DFT results

At the r2SCAN molecular dynamics level, one impact of a neutral 25 eV Ar atom on fluorinated m-HfO2(-111) (18.3 F/nm²) (incident along the normal, aimed at a point 0.1 Å from the middle of the widest gap between the top atoms, on a line that passes 1.73 Å from F 1.0 Å above the top and 1.85 Å from F 0.3 Å above the top, slab at 0 K, depths below the host's highest atom, negative above it) (remark: one trajectory, not a mean) shows a depth of the projectile (at 1.2 fs) of -3.90 Å, a depth of the projectile (at 7.1 fs) of -3.25 Å, a depth of the projectile (at 13 fs) of -2.60 Å, a depth of the projectile (at 19.1 fs) of -1.95 Å, a depth of the projectile (at 25.6 fs) of -1.32 Å and a depth of the projectile (at 30.4 fs) of -1.03 Å. At the r2SCAN molecular dynamics level, one impact of a neutral 50 eV Ar atom on fluorine-terminated silicon (100) in the 2×1 reconstruction (one F at each end of every dimer) (incident along the normal, on a line that passes 1.31 Å from Si 2.5 Å below the top and 0.63 Å from Si 3.9 Å below the top, slab at 0 K, depths below the host's highest atom, negative above it) (remark: one trajectory, not a mean) shows a depth of the projectile (at 521 fs) of 2.72 Å. According to r2SCAN molecular dynamics, one impact of a neutral 8 eV He atom on clean W(100) (incident along the normal, on a line that passes 1.16 Å from W at the top and 1.63 Å from W at the top, slab at 0 K, depths below the host's highest atom, negative above it) (remark: one trajectory, not a mean) has a depth of the projectile (at 23.8 fs) of -0.69 Å, a depth of the projectile (at 28.3 fs) of -1.20 Å, a depth of the projectile (at 32.1 fs) of -1.73 Å, a depth of the projectile (at 35.7 fs) of -2.26 Å, a depth of the projectile (at 39.2 fs) of -2.80 Å and a depth of the projectile (at 42.7 fs) of -3.33 Å. According to r2SCAN molecular dynamics, one impact of a neutral 4 eV Xe atom on clean Pt(111) (incident at 45° from the normal, on a line that passes 1.53 Å from Pt at the top and 1.54 Å from Pt at the top, slab at 0 K, depths below the host's highest atom, negative above it) (remark: one trajectory, not a mean) has a depth of the projectile (at 148.3 fs) of -2.07 Å, a depth of the projectile (at 172.3 fs) of -2.06 Å, a depth of the projectile (at 244.3 fs) of -2.61 Å, a depth of the projectile (at 316.3 fs) of -3.38 Å, a depth of the projectile (at 352.3 fs) of -3.78 Å and a depth of the projectile (at 424.3 fs) of -4.54 Å.